1. near-interfacial V_O in an amorphous Al2O3/InGa3Zn2O8 bilayer, both layers amorphous, 2.6 Å into the amorphous InGa3Zn2O8 from interface 1, total charge 0, reaction: the O vacancy + H2 → 2 H on its cations: r2SCAN (remark: one path at one site in one model; not checked against measurements) EIS relative to neutral site + H2(g) 0.35 eV, transition-state energy relative to the isolated neutral site and gas-phase H2 1.40 eV, relative energy of the final state (zero: separated neutral site and H2 gas molecule) 0.24 eV
2. regular gallium-oxygen bond near the interface of amorphous HfO2 on amorphous InGaZnO4, 1.4 Å into the amorphous InGaZnO4 from interface 2, total charge 0, reaction: among the atoms of Ga-O + H2, a step that breaks Ga-O and H-H and forms Ga-O, In-H, Zn-O and O-H: r²SCAN+rVV10 (remark: one path at one site in one model; not checked against measurements) EIS relative to neutral site + H2(g) 1.35 eV, relative energy of the final state (zero: separated neutral site and H2 gas molecule) 1.23 eV
3. regular aluminum-oxygen bond near the interface of amorphous Al2O3 on amorphous InGaZnO4, 0.8 Å into the amorphous Al2O3 from interface 2, total charge 0, reaction: Al-O + H2 → Al-H + H-O: r2SCAN (remark: one path at one site in one model; not checked against measurements) EIS relative to neutral site + H2(g) 0.69 eV, relative energy of the final state (zero: separated neutral site and H2 gas molecule) 1.25 eV
4. an O vacancy near the interface of amorphous SiO2 on amorphous InGaZnO4, 3.1 Å into the amorphous InGaZnO4 from interface 2, total charge 0, reaction: the O vacancy + H2 → 2 H on its cations: RPBE (remark: one path at one site in one model; an end point may not be fully relaxed; the path dips below its start; the reactants have a lower arrangement; not checked against measurements) EIS relative to neutral site + H2(g) 1.57 eV
5. a regular In-O bond near the interface of amorphous Al2O3 on bixbyite In2O3(001), 0.3 Å into the amorphous Al2O3 from interface 1, total charge 0, reaction: In-O + H2 → In-H + H-O: HISS (remark: one path at one site in one model; the bonds that change differ from those named; not checked against measurements) EIS relative to neutral site + H2(g) 1.17 eV, transition-state energy relative to the isolated neutral site and gas-phase H2 1.48 eV
6. ordinary near-interface As–As bond in Al2O3/In0.5Ga0.5As(001) (As-terminated substrate), 1.2 Å into the In0.5Ga0.5As from interface 2, the lower As-terminated (001) face of In0.5Ga0.5As against Al2O3, total charge 0, reaction: As-As + H2 → As-H + H-As: RPBE (remark: one path at one site in one model; not checked against measurements) EIS relative to neutral site + H2(g) 0.31 eV, relative energy of the final state (zero: separated neutral site and H2 gas molecule) 0.52 eV
7. an O vacancy near the interface of SiO2 on Si0.5Ge0.5(001) strained to Si, 0.9 Å into the Si0.5Ge0.5 from interface 1, total charge 0, reaction: Si-Si + H2 → Si-H + H-Si: HISS (remark: one path at one site in one model; the reactants have a lower arrangement; not checked against measurements) EIS relative to neutral site + H2(g) 0.12 eV
8. O vacancy near the interface between amorphous SiO2 and monolayer MoS2, SiO2 on top, 2.5 Å into the amorphous SiO2 from interface 1, total charge 0, reaction: Si-Si + H2 → Si-H + H-Si: HISS (remark: one path at one site in one model; an end point may not be fully relaxed; not checked against measurements) EIS relative to neutral site + H2(g) -0.05 eV, transition-state energy relative to the isolated neutral site and gas-phase H2 2.05 eV, relative energy of the final state (zero: separated neutral site and H2 gas molecule) -1.71 eV
9. regular Hf-O bond near the interface of HfO2/nitrided SiO2 on Si(001), 1.1 Å into the amorphous SiO2 from interface 2, the first interface of SiO2 with HfO2, total charge 0, reaction: Hf-O + H2 → Hf-H + H-O: RPBE (remark: one path at one site in one model; the bonds that change differ from those named; an end point may not be fully relaxed; not checked against measurements) EIS relative to neutral site + H2(g) 0.33 eV, transition-state energy relative to the isolated neutral site and gas-phase H2 2.88 eV, relative energy of the final state (zero: separated neutral site and H2 gas molecule) 2.21 eV
10. regular Si-O bond near the interface of HfO2/SiO2 on Si0.75Ge0.25(001) strained to Si, 0.5 Å into the amorphous SiO2 from interface 1, the upper (001) face of Si0.75Ge0.25 against SiO2, total charge 0, reaction: Si-O + H2 → Si-H + H-O: r2SCAN (remark: one path at one site in one model; may include a change elsewhere in the stack; the reactants have a lower arrangement; not checked against measurements) EIS relative to neutral site + H2(g) 0.09 eV
11. regular Si-Ge bond near the interface of SiO2 on Ge(001), 0.2 Å into the amorphous SiO2 from interface 2, total charge 0, reaction: Si-Ge + H2 → Si-H + H-Ge: r2SCAN (remark: one path at one site in one model; the reactants have a lower arrangement; not checked against measurements) EIS relative to neutral site + H2(g) 0.08 eV
12. an O vacancy near the interface of nitrided SiO2 on the polar faces of 4H-SiC, 0.4 Å into the amorphous SiO2 from interface 1, the Si face, (0001), of 4H-SiC against nitrided SiO2, total charge 0, reaction: Si-Si + H2 → Si-H + H-Si: RPBE (remark: one path at one site in one model; may include a change elsewhere in the stack; not checked against measurements) EIS relative to neutral site + H2(g) 0.20 eV, transition-state energy relative to the isolated neutral site and gas-phase H2 2.23 eV, relative energy of the final state (zero: separated neutral site and H2 gas molecule) 0.29 eV
13. near-interfacial V_O in an amorphous HfO2/In2O3 bilayer, both layers amorphous, 1.0 Å into the amorphous HfO2 from interface 1, total charge 0, reaction: the O vacancy + H2 → 2 H on its cations: HISS (remark: one path at one site in one model; an end point may not be fully relaxed; may include a change elsewhere in the stack; the path dips below its start; not checked against measurements) EIS relative to neutral site + H2(g) 0.73 eV
14. an O vacancy near the interface of amorphous HfO2 on amorphous In3GaZn2O8, 1.2 Å into the amorphous In3GaZn2O8 from interface 1, total charge 0, reaction: the O vacancy + H2 → 2 H on its cations: RPBE (remark: one path at one site in one model; not checked against measurements) EIS relative to neutral site + H2(g) 0.77 eV, transition-state energy relative to the isolated neutral site and gas-phase H2 2.22 eV, relative energy of the final state (zero: separated neutral site and H2 gas molecule) 0.76 eV
15. V_O near the m-HfO2(001)/a-SiO2 interface, 2.5 Å into the monoclinic HfO2 from interface 1, total charge 0, reaction: among the atoms of the O vacancy + H2, a step that breaks Hf-H and forms Hf-H and Hf-H: RPBE (remark: one path at one site in one model; the start was held apart, and is no minimum; not checked against measurements) EIS relative to neutral site + H2(g) 0.54 eV
16. a regular In-O bond near the interface of amorphous Al2O3 on amorphous In3GaZn2O8, 1.7 Å into the amorphous In3GaZn2O8 from interface 1, total charge 0, reaction: In-O + H2 → In-H + H-O: HISS (remark: one path at one site in one model; not checked against measurements) EIS relative to neutral site + H2(g) 0.98 eV, transition-state energy relative to the isolated neutral site and gas-phase H2 1.51 eV, relative energy of the final state (zero: separated neutral site and H2 gas molecule) 1.39 eV
17. regular gallium-oxygen bond near the interface of amorphous Al2O3 on amorphous InGaZn4O7, 0.3 Å into the amorphous InGaZn4O7 from interface 1, total charge 0, reaction: Ga-O + H2 → Ga-H + H-O: r²SCAN+rVV10 (remark: one path at one site in one model; an end point may not be fully relaxed; not checked against measurements) EIS relative to neutral site + H2(g) 0.98 eV, transition-state energy relative to the isolated neutral site and gas-phase H2 1.96 eV
18. O vacancy near the interface of SiO2 on polar GaN surfaces, 3.0 Å into the amorphous SiO2 from interface 1, the Ga face, (0001), of GaN against SiO2, total charge 0, reaction: Si-Si + H2 → Si-H + H-Si: RPBE (remark: one path at one site in one model; may include a change elsewhere in the stack; not checked against measurements) EIS relative to neutral site + H2(g) 0.33 eV, transition-state energy relative to the isolated neutral site and gas-phase H2 2.87 eV, relative energy of the final state (zero: separated neutral site and H2 gas molecule) 0.45 eV
19. O vacancy near the interface of nitrided SiO2 on Si(001), 1.1 Å into the Si from interface 1, total charge 0, reaction: Si-Si + H2 → Si-H + H-Si: HISS (remark: one path at one site in one model; not checked against measurements) EIS relative to neutral site + H2(g) 0.57 eV, transition-state energy relative to the isolated neutral site and gas-phase H2 2.59 eV, relative energy of the final state (zero: separated neutral site and H2 gas molecule) 0.60 eV
20. regular Si-N bond near the interface of Si3N4 on the polar faces of GaN, 1.1 Å into the amorphous Si3N4 from interface 2, the N face, (000-1), of GaN against Si3N4, total charge 0, reaction: Si-N + H2 → Si-H + H-N: r2SCAN (remark: one path at one site in one model; the bonds that change differ from those named; not checked against measurements) EIS relative to neutral site + H2(g) 0.13 eV, transition-state energy relative to the isolated neutral site and gas-phase H2 2.52 eV, relative energy of the final state (zero: separated neutral site and H2 gas molecule) 0.28 eV
21. regular homopolar Si-Si bond near the Si4O5N2/Si(001) interface, 0.1 Å into the amorphous Si4O5N2 from interface 2, total charge 0, reaction: Si-Si + H2 → Si-H + H-Si: RPBE (remark: one path at one site in one model; not checked against measurements) EIS relative to neutral site + H2(g) 0.56 eV, relative energy of the final state (zero: separated neutral site and H2 gas molecule) 1.64 eV
22. oxygen vacancy near the interface of (0001)-oriented GaN with Al2O3, 1.1 Å into the amorphous Al2O3 from interface 1, the Ga face, (0001), of GaN against Al2O3, total charge 0, reaction: the O vacancy + H2 → 2 H on its cations: r2SCAN (remark: one path at one site in one model; not checked against measurements) EIS relative to neutral site + H2(g) 0.80 eV, transition-state energy relative to the isolated neutral site and gas-phase H2 1.20 eV, relative energy of the final state (zero: separated neutral site and H2 gas molecule) -0.62 eV
23. regular Si-O bond near the interface of Al2O3 on Si(001), 0.0 Å into the Si from interface 1, the upper (001) face of Si against Al2O3, total charge 0, reaction: Si-O + H2 → Si-H + H-O: HSE06 (remark: one path at one site in one model; not checked against measurements) EIS relative to neutral site + H2(g) 0.21 eV, transition-state energy relative to the isolated neutral site and gas-phase H2 2.58 eV, relative energy of the final state (zero: separated neutral site and H2 gas molecule) 1.96 eV
24. an O vacancy near the interface of orthorhombic Hf0.5Zr0.5O2(100) on amorphous SiO2, 0.3 Å into the orthorhombic Hf0.5Zr0.5O2 from interface 1, total charge 0, reaction: the O vacancy + H2 → 2 H on its cations: RPBE (remark: one path at one site in one model; the bonds that change differ from those named; the reactants have a lower arrangement; not checked against measurements) EIS relative to neutral site + H2(g) 0.91 eV